Computed values

Formula & System & Theory & Remark & Result \\
\hline
the reaction MoF5* → MoF4* + F* on Mo(110) & - & optB88-vdW//rev-vdW-DF2 & this method puts whole depositions too far uphill & ΔE$_{rxn}$ (species adsorbed separately) -0.64 eV \\
wurtzite-type GaN with Sc substituting 50% of the cations in c-axis-oriented columns & no applied stress or strain, Ga$_{24}$Sc$_{24}$N$_{48}$ cell, mono-domain & DFT-PBEsol & the same calculation in r2SCAN+rVV10 missed its lab check & d33 piezoelectric coefficient 31.0 pm/V; d31 piezoelectric coefficient -11.2 pm/V; d15 piezoelectric coefficient -2.9 pm/V; effective thin-film piezoelectric constant d33,f, clamped in plane, along c 14.05 pm/V \\